First-principles data

Crystal	Symmetry	Method	Result
CaV2O(PO4)2	Pnma	r2SCAN+U	shortest P–O bond length 1.51 Å; shortest V–O bond length 1.89 Å; shortest Ca–O bond length 2.36 Å
Y4Fe2In5	P2/m, no. 10	r2SCAN	closest Fe–Fe contact distance 2.34 Å; shortest Y–Fe bond length 2.91 Å; shortest Fe–In bond length 2.92 Å; closest In–In contact distance 3.00 Å
NaCrF4	P21/c, no. 14	r2SCAN+U	shortest Cr–F bond length 1.87 Å; shortest Na–F bond length 2.21 Å
TlZrH2Cl8	C2/m, no. 12	r2SCAN+rVV10	shortest H–Cl bond length 1.33 Å; shortest Zr–Cl bond length 2.44 Å; shortest Tl–Cl bond length 2.77 Å
Li4NAt	Pbcm, no. 57	r2SCAN	shortest Li–N bond length 1.89 Å; shortest Li–At bond length 2.94 Å
Ca2Ni4Ge3As	P4mm, no. 99	r2SCAN	shortest Ni–Ge bond length 2.33 Å; shortest Ni–As bond length 2.34 Å; shortest Ca–As bond length 3.14 Å; shortest Ca–Ge bond length 3.14 Å
Nb2P	Pmma, no. 51	r2SCAN	shortest Nb–P bond length 2.46 Å
Y4GaTeSe2	P2/m	r2SCAN+rVV10	shortest Y–Ga bond length 2.85 Å; shortest Y–Se bond length 2.86 Å; shortest Y–Te bond length 3.02 Å
Ca2Pd3Sn2	C2/m	r2SCAN	shortest Pd–Sn bond length 2.67 Å; shortest Ca–Pd bond length 3.07 Å
Ti2VB6	P6/mmm, no. 191	r2SCAN	closest B–B contact distance 1.73 Å; shortest V–B bond length 2.34 Å; shortest Ti–B bond length 2.35 Å
Sn2P3O10	P21/m, no. 11	r2SCAN	shortest P–O bond length 1.50 Å; shortest Sn–O bond length 2.08 Å
Sr2HfPd3Sb4	P-4m2, no. 115	r2SCAN	shortest Pd–Sb bond length 2.69 Å; shortest Hf–Sb bond length 2.82 Å; shortest Sr–Pd bond length 3.46 Å